C54-TiSi2(111) slab with one C atom substituted at the Ti site 1.0 Å below its Si-terminated surface, carbon atom shifts off its nominal site on relaxing, crystal axes a < b < c; rev-vdW-DF2 (remark: the clean surface is partly reconstructed); vertical position of C above the clean surface's outermost atoms: 0.08 Å; C displacement from the ideal lattice site: 2.38 Å; C–Si NN distance: 1.83 Å; C–Ti NN distance: 2.22 Å; C Bader charge: -2.34 e; maximal displacement magnitude among host atoms: 0.89 Å
C_Co defect 0.9 Å beneath the Co/Si-terminated (100) surface of CoSi, C displaced from the lattice site after relaxation; rev-vdW-DF2; vertical position of C above the clean surface's outermost atoms: -0.05 Å; C displacement from the ideal lattice site: 2.03 Å; C–Si NN distance: 1.76 Å; C–Co NN distance: 1.97 Å; C Bader charge: -1.88 e; maximal displacement magnitude among host atoms: 0.62 Å
Rh(111) with one Rh atom 2.2 Å below the surface replaced by C, C displaced from the lattice site after relaxation; rev-vdW-DF2; vertical position of C above the clean surface's outermost atoms: -0.99 Å; C displacement from the ideal lattice site: 1.93 Å; C–Rh NN distance: 1.95 Å; C Bader charge: -0.41 e; maximal displacement magnitude among host atoms: 0.14 Å
C substituting for one Al atom at a depth of 5.8 Å in Al-terminated RuAl(100), C displaced from the lattice site after relaxation; rev-vdW-DF2; vertical position of C above the clean surface's outermost atoms: -5.80 Å; C displacement from the ideal lattice site: 1.14 Å; C–Ru NN distance: 2.02 Å; C–Al NN distance: 2.11 Å; C Bader charge: -0.84 e; maximal displacement magnitude among host atoms: 0.25 Å
C in place of one Al atom 4.3 Å below the Al/Rh-terminated RhAl(110) surface, C relaxes off the site; rev-vdW-DF2; vertical position of C above the clean surface's outermost atoms: -3.49 Å; C displacement from the ideal lattice site: 1.19 Å; C–Rh NN distance: 1.98 Å; C–Al NN distance: 2.11 Å; C Bader charge: -0.73 e; maximal displacement magnitude among host atoms: 0.30 Å
one C atom filling a single Ir vacancy 0.6 Å beneath the Si-terminated (011) facet of IrSi, lattice parameters b < a < c, C moves off the lattice site on relaxation; rev-vdW-DF2; vertical position of C above the clean surface's outermost atoms: -0.22 Å; C displacement from the ideal lattice site: 1.54 Å; C–Si NN distance: 1.85 Å; C–Ir NN distance: 1.92 Å; C Bader charge: -1.44 e; maximal displacement magnitude among host atoms: 0.44 Å
Ru(10-10) with one Ru atom 3.0 Å below the surface replaced by C, C displaced from the lattice site after relaxation; rev-vdW-DF2; vertical position of C above the clean surface's outermost atoms: -3.69 Å; C displacement from the ideal lattice site: 1.65 Å; C–Ru NN distance: 1.96 Å; C Bader charge: -0.67 e; maximal displacement magnitude among host atoms: 0.10 Å
transition state for C diffusion into Ir(111), between the most stable adsorbed and absorbed (≤ 2.15 Å deep) states of C, at 1.7 atoms/nm²; rev-vdW-DF2; vertical position of C above the clean surface's outermost atoms: 0.01 Å; C–Ir NN distance: 1.84 Å; C Bader charge: -0.44 e
Ni-terminated δ-Ni2Si(100) with C substituted for one Ni atom 0.7 Å below the surface, lattice parameters b < a < c, C moves off the lattice site on relaxation; rev-vdW-DF2; vertical position of C above the clean surface's outermost atoms: -0.55 Å; C displacement from the ideal lattice site: 0.83 Å; C–Si NN distance: 1.89 Å; C–Ni NN distance: 1.95 Å; C Bader charge: -1.62 e; maximal displacement magnitude among host atoms: 1.00 Å
subsurface interstitial C under the Al/Ni-terminated NiAl(110) surface, 1.4 C atoms/nm², most stable site 2.15 to 4.3 Å deep; rev-vdW-DF2 (remark: a whole plane shifted sideways, so it may depend on the slab's size); vertical position of C above the clean surface's outermost atoms: -3.07 Å; C–Al NN distance: 1.90 Å; C–Ni NN distance: 1.96 Å; C Bader charge: -1.76 e
one C atom filling a single Ta vacancy 0.8 Å beneath the Si-terminated (10-12) facet of TaSi2, C displaced from the lattice site after relaxation; rev-vdW-DF2 (remark: metastable, as a structure with a displaced host atom lies over 1 eV lower); vertical position of C above the clean surface's outermost atoms: -1.33 Å; C displacement from the ideal lattice site: 1.48 Å; C–Si NN distance: 1.82 Å; C Bader charge: -2.39 e; maximal displacement magnitude among host atoms: 0.83 Å
C_Al defect 4.1 Å beneath the Al/Co-terminated (110) surface of CoAl, C displaced from the lattice site after relaxation; rev-vdW-DF2; vertical position of C above the clean surface's outermost atoms: -3.43 Å; C displacement from the ideal lattice site: 1.03 Å; C–Co NN distance: 1.86 Å; C–Al NN distance: 2.09 Å; C Bader charge: -0.94 e; maximal displacement magnitude among host atoms: 0.28 Å
C in place of one Si atom in the top plane of the Si-terminated CoSi2(111) surface; rev-vdW-DF2; vertical position of C above the clean surface's outermost atoms: -0.33 Å; C displacement from the ideal lattice site: 0.66 Å; C–Co NN distance: 1.81 Å; C–Si NN distance: 2.03 Å; C Bader charge: -0.86 e; maximal displacement magnitude among host atoms: 0.21 Å
C in place of one Si atom in the top plane of the Si-terminated Mo3Si(110) surface; rev-vdW-DF2; vertical position of C above the clean surface's outermost atoms: -0.51 Å; C displacement from the ideal lattice site: 0.53 Å; C–Mo NN distance: 2.07 Å; C Bader charge: -1.21 e; maximal displacement magnitude among host atoms: 0.16 Å
interstitial C in the subsurface of Si-terminated PtSi(011), axes b < a < c, 1.3 C atoms/nm², most stable site 2.37 to 4.73 Å deep; rev-vdW-DF2; vertical position of C above the clean surface's outermost atoms: -4.66 Å; C–Si NN distance: 1.83 Å; C–Pt NN distance: 2.06 Å; C Bader charge: -1.98 e
carbon interstitial in the subsurface region of tetragonal WSi2(112) (Si-terminated), 1.2 C/nm², most stable site at depth ≤ 2.15 Å; rev-vdW-DF2; vertical position of C above the clean surface's outermost atoms: -1.08 Å; C–Si NN distance: 1.83 Å; C–W NN distance: 2.21 Å; C Bader charge: -2.02 e
Mo(100) with one Mo atom 4.6 Å below the surface replaced by C, C displaced from the lattice site after relaxation; rev-vdW-DF2; vertical position of C above the clean surface's outermost atoms: -3.16 Å; C displacement from the ideal lattice site: 1.44 Å; C–Mo NN distance: 2.09 Å; C Bader charge: -1.24 e; maximal displacement magnitude among host atoms: 0.44 Å